Cs2Te3 (Cmc21) was studied in r2SCAN+rVV10, where its average net Bader charge per Cs atom equals 0.76 e and its average net Bader charge per Te atom equals -0.50 e.
trigonal RbNaTaCl6 (P-31c, trigonal) was studied in r2SCAN+rVV10, where its average net Bader charge per Rb atom equals 0.89 e, its average net Bader charge per Na atom equals 0.88 e, its average net Bader charge per Ta atom equals 2.32 e and its average net Bader charge per Cl atom equals -0.68 e.
cubic Ag3ZrF8 (Pm-3m, cubic) was studied in r²SCAN, where its average net Bader charge per Ag atom equals 1.02 e, its average net Bader charge per Zr atom equals 2.90 e and its average net Bader charge per F atom equals -0.75 e.
cubic Mg23Ga6 (Fm-3m, cubic) was studied in r²SCAN, where its average net Bader charge per Mg atom equals 0.98 e and its average net Bader charge per Ga atom equals -3.76 e.
Within r²SCAN, tetragonal LaCu2Ge2 (P4/nmm, tetragonal) is found to have an average net Bader charge per La atom of 1.54 e, an average net Bader charge per Cu atom of -0.26 e and an average net Bader charge per Ge atom of -0.51 e.
cubic V6SnAs (Pm-3, cubic) was studied in r²SCAN, where its average net Bader charge per V atom equals 0.45 e, its average net Bader charge per Sn atom equals -1.26 e and its average net Bader charge per As atom equals -1.44 e.
Within r²SCAN, orthorhombic ZrCrCo (Amm2, orthorhombic) is found to have an average net Bader charge per Zr atom of 1.25 e, an average net Bader charge per Cr atom of -0.30 e and an average net Bader charge per Co atom of -0.95 e.
Within r²SCAN, matlockite-type calcium hydride chloride is found to have an average net Bader charge per Ca atom of 1.55 e, an average net Bader charge per H atom of -0.72 e and an average net Bader charge per Cl atom of -0.83 e.
orthorhombic ZrAgZn10 (Pmmm, orthorhombic) was studied in r²SCAN, where its average net Bader charge per Zr atom equals 1.44 e, its average net Bader charge per Ag atom equals -0.05 e and its average net Bader charge per Zn atom equals -0.14 e.
Within r²SCAN, monoclinic Sr9Cu2Zn4O14 (C2/m, monoclinic) is found to have an average net Bader charge per Sr atom of 1.56 e, an average net Bader charge per Cu atom of 0.41 e, an average net Bader charge per Zn atom of 1.20 e and an average net Bader charge per O atom of -1.41 e.
Ag3MnF8 (C222) was studied in r2SCAN+U, where its average net Bader charge per Ag atom equals 0.99 e, its average net Bader charge per Mn atom equals 2.25 e and its average net Bader charge per F atom equals -0.65 e.
orthorhombic SrMg2Au3 (Cmcm, orthorhombic) was studied in r²SCAN, where its average net Bader charge per Sr atom equals 1.46 e, its average net Bader charge per Mg atom equals 1.55 e and its average net Bader charge per Au atom equals -1.52 e.